Computed values

Task: estimate the LDA result for pyrochlore yttrium pyrogermanate in Fd3̄m, #227.
Answer: ΔH_f -3.00 eV/atom